formula & system & theory & remark & mean bond length in cation layer 1 (counted from the surface, mean of both faces) [Å] & mean bond length in cation layer 2 (counted from the surface, mean of both faces) [Å] & mean bond length in cation layer 3 (counted from the surface, mean of both faces) [Å] \\
\hline
free-standing fluorite-type CeO2 (Fm-3m) nanosheet with (111) faces and 5 cation layers & HCl adsorbed on both faces, 3 per 51 Å² on each & r²SCAN+rVV10 & not checked against measurements & 2.357 & 2.349 & 2.349 \\